DFT results

PBEsol ΔSCF on r2SCAN+rVV10 geometries gives a surface Zn atom (bonded to 2 O, and to 2 F of the adsorbate; 0.1 Å below the adsorbate-free surface's top heavy atom) beside reacted MoF6 (split into F5MoO (with O from the slab, on Zn) and F (on Zn)) on bare wurtzite ZnO(10-10) (coverage 0.75 per nm²) (remark: its lab check passed, but had no case like this; its calibration, in a metal, may not carry over; other products may be lower) an E_B(Zn 2p3/2) (adsorbate-free surface E_vac = 0, calibrated to one experimental line) of 1026.90 eV.